| compound | case | functional | remark | result |
|---|---|---|---|---|
| Nb_5/O-TiN(111) (full O layer on the next N sites) | most stable cluster geometry obtained, surface reaction not included | DFT (PBEsol) | the same calculation in r2SCAN+rVV10 missed its lab check; a larger cell may hold a lower, longer shape; an idealized termination | Eb = [n E_adatom/slab − E_cluster/slab − (n − 1) E_slab]/n -0.28 eV; E_f/atom, referenced to the bulk metal 1.88 eV |
| 2-atom Ni cluster on CH₃-covered Si(111) with full coverage of one CH₃ on each top-layer Si atom | most stable cluster geometry obtained, surface reaction not included | rev-vdW-DF2 | the same calculation in r2SCAN+rVV10 missed its lab check; an atom lies within the surface; may include a change of the surface itself; the lowest form lies wholly beneath the top layer; a much lower form may have been missed; the flat form isn't level | Eb = [n E_adatom/slab − E_cluster/slab − (n − 1) E_slab]/n 0.04 eV; detachment energy of one atom to an isolated adatom 0.08 eV; E_f/atom, referenced to the bulk metal 0.77 eV |
| zinc cluster containing 2 atoms, supported on copper(100) | most stable cluster geometry obtained, surface reaction not included | RPBE | the same calculation in r2SCAN+rVV10 missed its lab check | Eb = [n E_adatom/slab − E_cluster/slab − (n − 1) E_slab]/n 0.04 eV; detachment energy of one atom to an isolated adatom 0.08 eV; E_f/atom, referenced to the bulk metal -0.14 eV; binding energy per atom relative to free atoms (positive = bound) 0.88 eV |
| 4-atom Mg cluster on bare NiSi(010) (Pnma setting, b the shortest axis) | most stable cluster geometry obtained, surface reaction not included | r2SCAN+rVV10 | this method missed its lab check; a larger cell may hold a lower, longer shape; the thin slab distorts; the surface is metastable, as it has a lower form | Eb = [n E_adatom/slab − E_cluster/slab − (n − 1) E_slab]/n -0.17 eV; detachment energy of one atom to an isolated adatom -0.62 eV; E_f/atom, referenced to the bulk metal -0.70 eV; binding energy per atom relative to free atoms (positive = bound) 2.52 eV; energy to split into supported clusters of 2 and 2 atoms -0.58 eV |
| Re_3 cluster on the clean AlN(101̄0) surface | most stable cluster geometry obtained, surface reaction not included | rev-vdW-DF2 | the same calculation in r2SCAN+rVV10 missed its lab check | Eb = [n E_adatom/slab − E_cluster/slab − (n − 1) E_slab]/n 2.06 eV; detachment energy of one atom to an isolated adatom 2.62 eV; E_f/atom, referenced to the bulk metal 3.13 eV; binding energy per atom relative to free atoms (positive = bound) 4.96 eV |
| a 5-atom Bi cluster on Ir(111) | lowest form found, unreacted with the surface | RPBE | the same calculation in r2SCAN+rVV10 missed its lab check; a larger cell may hold a lower, longer shape | Eb = [n E_adatom/slab − E_cluster/slab − (n − 1) E_slab]/n -0.20 eV; detachment energy of one atom to an isolated adatom -0.36 eV; binding energy per atom relative to free atoms (positive = bound) 3.44 eV; energy to split into supported clusters of 3 and 2 atoms -0.57 eV |
| niobium cluster containing 2 atoms, supported on tantalum(110) | most stable cluster geometry obtained, surface reaction not included | RPBE | the same calculation in r2SCAN+rVV10 missed its lab check | Eb = [n E_adatom/slab − E_cluster/slab − (n − 1) E_slab]/n 0.35 eV; detachment energy of one atom to an isolated adatom 0.69 eV; E_f/atom, referenced to the bulk metal 0.59 eV; binding energy per atom relative to free atoms (positive = bound) 5.79 eV |
| titanium cluster (n = 6) on a bare monoclinic-phase HfO₂(1̄11) substrate | most stable cluster geometry obtained, surface reaction not included | DFT (PBEsol) | the same calculation in r2SCAN+rVV10 missed its lab check; rests on an intact structure that is metastable against reacting with the surface | Eb = [n E_adatom/slab − E_cluster/slab − (n − 1) E_slab]/n 1.53 eV; detachment energy of one atom to an isolated adatom 2.58 eV; E_f/atom, referenced to the bulk metal 1.11 eV; binding energy per atom relative to free atoms (positive = bound) 4.71 eV; energy to split into supported clusters of 4 and 2 atoms 2.85 eV; energy to split into supported clusters of 3 and 3 atoms 2.24 eV |
| rhenium cluster containing 3 atoms, supported on titanium(0001) | most stable cluster geometry obtained, surface reaction not included | r2SCAN+rVV10 | this method missed its lab check; the slab's magnetism may be an artefact | Eb = [n E_adatom/slab − E_cluster/slab − (n − 1) E_slab]/n 0.36 eV; detachment energy of one atom to an isolated adatom 0.64 eV; E_f/atom, referenced to the bulk metal 1.39 eV; binding energy per atom relative to free atoms (positive = bound) 6.57 eV |
| Nb_2 cluster on the clean RuO₂(110) surface | lowest-energy isomer located, incl. any surface reaction | DFT (PBEsol) | the same calculation in r2SCAN+rVV10 missed its lab check; it reacts with the surface, and a lower structure may well be missing; the slab's magnetism may be an artefact | Eb = [n E_adatom/slab − E_cluster/slab − (n − 1) E_slab]/n -0.12 eV; E_f/atom, referenced to the bulk metal -2.64 eV |
| supported aluminum cluster of 2 atoms on uncovered CoSi₂(111) (Si-Co-Si trilayer-terminated) | most stable cluster geometry obtained, surface reaction not included | r2SCAN+rVV10 | this method missed its lab check | Eb = [n E_adatom/slab − E_cluster/slab − (n − 1) E_slab]/n -0.76 eV; detachment energy of one atom to an isolated adatom -1.51 eV; E_f/atom, referenced to the bulk metal -0.27 eV; binding energy per atom relative to free atoms (positive = bound) 4.01 eV |
| 2-atom In nanocluster on the clean (101̄0) face of wurtzite-type ZnO | most stable cluster geometry obtained, surface reaction not included | DFT (PBEsol) | the same calculation in r2SCAN+rVV10 missed its lab check | Eb = [n E_adatom/slab − E_cluster/slab − (n − 1) E_slab]/n -0.25 eV; detachment energy of one atom to an isolated adatom -0.51 eV; binding energy per atom relative to free atoms (positive = bound) 2.20 eV |
| a 4-atom Ag cluster on Mo(110), with half a layer of O in threefold hollows (2×1) | lowest form found, unreacted with the surface | DFT (PBEsol) | the same calculation in r2SCAN+rVV10 missed its lab check; a larger cell may hold a lower, longer shape | Eb = [n E_adatom/slab − E_cluster/slab − (n − 1) E_slab]/n 0.07 eV; detachment energy of one atom to an isolated adatom -0.33 eV; E_f/atom, referenced to the bulk metal 0.68 eV; binding energy per atom relative to free atoms (positive = bound) 2.40 eV |
| 2-atom Co nucleus on low-cristobalite SiO₂(101) covered with 4.9 NH₂ per nm² | most stable cluster geometry obtained, surface reaction not included | HSE06+D3(BJ)//r2SCAN+rVV10 | the same calculation in r2SCAN+rVV10 missed its lab check; may include a change of the surface itself; rests on an intact structure that is metastable against reacting with the surface; the surface is metastable, as it has a lower form | Eb = [n E_adatom/slab − E_cluster/slab − (n − 1) E_slab]/n 0.48 eV; detachment energy of one atom to an isolated adatom 0.96 eV; binding energy per atom relative to free atoms (positive = bound) 1.39 eV |
| 4-atom magnesium nucleus on the surface of monolayer MoTe₂ | most stable cluster geometry obtained, surface reaction not included | rev-vdW-DF2 | the same calculation in r2SCAN+rVV10 missed its lab check | Eb = [n E_adatom/slab − E_cluster/slab − (n − 1) E_slab]/n 0.27 eV; E_f/atom, referenced to the bulk metal 0.81 eV; binding energy per atom relative to free atoms (positive = bound) 0.57 eV; energy to split into supported clusters of 2 and 2 atoms 0.58 eV |
| Pd_6 cluster on the clean TiC(100) surface | most stable cluster geometry obtained, surface reaction not included | DFT (PBEsol) | the same calculation in r2SCAN+rVV10 missed its lab check | Eb = [n E_adatom/slab − E_cluster/slab − (n − 1) E_slab]/n 0.50 eV; detachment energy of one atom to an isolated adatom 0.78 eV; E_f/atom, referenced to the bulk metal 0.36 eV; binding energy per atom relative to free atoms (positive = bound) 4.09 eV; energy to split into supported clusters of 4 and 2 atoms 0.84 eV; energy to split into supported clusters of 3 and 3 atoms 1.04 eV |
| 6-atom palladium nucleus on the surface of monolayer MoSe₂ | most stable cluster geometry obtained, surface reaction not included | rev-vdW-DF2 | the same calculation in r2SCAN+rVV10 missed its lab check | Eb = [n E_adatom/slab − E_cluster/slab − (n − 1) E_slab]/n 0.35 eV; detachment energy of one atom to an isolated adatom 0.50 eV; E_f/atom, referenced to the bulk metal 1.51 eV; binding energy per atom relative to free atoms (positive = bound) 2.52 eV; energy to split into supported clusters of 4 and 2 atoms 0.93 eV; energy to split into supported clusters of 3 and 3 atoms 1.03 eV |
| a 3-atom Mg cluster on 4H-SiC(0001), with one H on each top Si atom | lowest form found, unreacted with the surface | r2SCAN+rVV10 | this method missed its lab check | Eb = [n E_adatom/slab − E_cluster/slab − (n − 1) E_slab]/n 0.24 eV; detachment energy of one atom to an isolated adatom 0.55 eV; E_f/atom, referenced to the bulk metal 1.48 eV; binding energy per atom relative to free atoms (positive = bound) 0.34 eV |
| magnesium cluster containing 3 atoms, supported on cobalt(0001) | most stable cluster geometry obtained, surface reaction not included | r2SCAN+rVV10 | this method missed its lab check | Eb = [n E_adatom/slab − E_cluster/slab − (n − 1) E_slab]/n -0.07 eV; detachment energy of one atom to an isolated adatom -0.10 eV; E_f/atom, referenced to the bulk metal -0.46 eV; binding energy per atom relative to free atoms (positive = bound) 2.27 eV |
| silver cluster containing 4 atoms, supported on rhodium(111) | most stable cluster geometry obtained, surface reaction not included | r2SCAN+rVV10 | this method missed its lab check; the slab's magnetism may be an artefact | Eb = [n E_adatom/slab − E_cluster/slab − (n − 1) E_slab]/n 0.21 eV; detachment energy of one atom to an isolated adatom 0.32 eV; E_f/atom, referenced to the bulk metal 0.09 eV; binding energy per atom relative to free atoms (positive = bound) 3.08 eV; energy to split into supported clusters of 2 and 2 atoms 0.50 eV |
| a 6-atom Nb cluster on bare GaN(10-10) | lowest form found, unreacted with the surface | DFT (PBEsol) | the same calculation in r2SCAN+rVV10 missed its lab check; the intact adatom is only metastable; a larger cell may hold a lower, longer shape; rests on an intact structure that is metastable against reacting with the surface; the flat form isn't level | Eb = [n E_adatom/slab − E_cluster/slab − (n − 1) E_slab]/n 0.72 eV; detachment energy of one atom to an isolated adatom 1.13 eV |
| Zn cluster of 6 atoms on the hydroxylated α-Al₂O₃(0001) surface, with 15.3 bridging OH per nm² | most stable cluster geometry obtained, surface reaction not included | r2SCAN+rVV10 | this method missed its lab check | Eb = [n E_adatom/slab − E_cluster/slab − (n − 1) E_slab]/n 0.35 eV; detachment energy of one atom to an isolated adatom 0.45 eV; E_f/atom, referenced to the bulk metal 1.07 eV; binding energy per atom relative to free atoms (positive = bound) 0.62 eV; energy to split into supported clusters of 4 and 2 atoms 0.78 eV; energy to split into supported clusters of 3 and 3 atoms 1.14 eV |
| a 4-atom Ti cluster on bare RuAl(110) | lowest form found, unreacted with the surface | DFT (PBEsol) | the same calculation in r2SCAN+rVV10 missed its lab check | Eb = [n E_adatom/slab − E_cluster/slab − (n − 1) E_slab]/n -0.34 eV; detachment energy of one atom to an isolated adatom -0.68 eV; E_f/atom, referenced to the bulk metal -0.41 eV; binding energy per atom relative to free atoms (positive = bound) 6.23 eV; energy to split into supported clusters of 2 and 2 atoms -0.91 eV |
| Re_4 cluster on uncovered β-Si₃N₄(0001) | most stable cluster geometry obtained, surface reaction not included | DFT (PBEsol) | the same calculation in r2SCAN+rVV10 missed its lab check; the program warned about an electronic state; the surface is metastable, as it has a lower form | Eb = [n E_adatom/slab − E_cluster/slab − (n − 1) E_slab]/n 0.77 eV; detachment energy of one atom to an isolated adatom 0.19 eV; E_f/atom, referenced to the bulk metal 1.68 eV; binding energy per atom relative to free atoms (positive = bound) 7.11 eV |
| Pd_2 on unpassivated Ge(100) p(2×2) (buckled-dimer reconstruction) | lowest-energy isomer located, incl. any surface reaction | HSE06+D3(BJ)//r2SCAN+rVV10 | the same calculation in r2SCAN+rVV10 missed its lab check; an atom lies within the surface; the lowest form lies wholly beneath the top layer; it reacts with the surface, and a lower structure may well be missing | Eb = [n E_adatom/slab − E_cluster/slab − (n − 1) E_slab]/n -0.05 eV; binding energy per atom relative to free atoms (positive = bound) 3.76 eV |
| a 6-atom Ta cluster on bare TaC(100) | lowest form found, unreacted with the surface | DFT (PBEsol) | the same calculation in r2SCAN+rVV10 missed its lab check; the intact adatom is only metastable; a larger cell may hold a lower, longer shape | Eb = [n E_adatom/slab − E_cluster/slab − (n − 1) E_slab]/n 1.97 eV; detachment energy of one atom to an isolated adatom 2.92 eV |
| Re4 cluster on defective freestanding 1L-MoS₂, with 1 of every 16 top-face S atoms missing | most stable cluster geometry obtained, surface reaction not included | DFT (PBEsol) | the same calculation in r2SCAN+rVV10 missed its lab check; each separated part has a vacancy of its own; rests on an intact structure that is metastable against reacting with the surface | Eb = [n E_adatom/slab − E_cluster/slab − (n − 1) E_slab]/n 1.00 eV; detachment energy of one atom to an isolated adatom 2.63 eV; energy to split into supported clusters of 2 and 2 atoms 2.65 eV |
| Cu_2/C54-TiSi₂(001) (bare) | lowest-energy isomer located, incl. any surface reaction | DFT (PBEsol) | the same calculation in r2SCAN+rVV10 missed its lab check; may include a change of the surface itself; it reacts with the surface, and a lower structure may well be missing; the thin slab distorts; the surface is metastable, as it has a lower form | Eb = [n E_adatom/slab − E_cluster/slab − (n − 1) E_slab]/n 0.26 eV |
| cluster of 3 cobalt atoms on bare bixbyite-structured In₂O₃(111) | lowest-energy isomer located, incl. any surface reaction | DFT (PBEsol) | the same calculation in r2SCAN+rVV10 missed its lab check; it reacts with the surface, and a lower structure may well be missing; its magnetic state differs between methods | Eb = [n E_adatom/slab − E_cluster/slab − (n − 1) E_slab]/n 0.43 eV; E_f/atom, referenced to the bulk metal 1.17 eV; binding energy per atom relative to free atoms (positive = bound) 4.65 eV |
| supported Re_6 cluster on 1L HfS₂ (1T polytype) | most stable cluster geometry obtained, surface reaction not included | r2SCAN+rVV10 | this method missed its lab check; a much lower form may have been missed; rests on an intact structure that is metastable against reacting with the surface; the program warned about an electronic state; the flat form isn't level | Eb = [n E_adatom/slab − E_cluster/slab − (n − 1) E_slab]/n 1.15 eV; E_f/atom, referenced to the bulk metal 2.96 eV; binding energy per atom relative to free atoms (positive = bound) 5.00 eV; energy to split into supported clusters of 4 and 2 atoms 4.31 eV |
| Mn_3 cluster on the bare WC(0001) surface with W as the outermost layer | most stable cluster geometry obtained, surface reaction not included | r2SCAN+rVV10 | this method missed its lab check | Eb = [n E_adatom/slab − E_cluster/slab − (n − 1) E_slab]/n 0.28 eV; detachment energy of one atom to an isolated adatom 0.67 eV; binding energy per atom relative to free atoms (positive = bound) 3.34 eV |
| Bi_6 cluster on the clean InP(110) surface | most stable cluster geometry obtained, surface reaction not included | rev-vdW-DF2 | the same calculation in r2SCAN+rVV10 missed its lab check | Eb = [n E_adatom/slab − E_cluster/slab − (n − 1) E_slab]/n 0.72 eV; binding energy per atom relative to free atoms (positive = bound) 2.83 eV; energy to split into supported clusters of 4 and 2 atoms 0.95 eV; energy to split into supported clusters of 3 and 3 atoms 1.74 eV |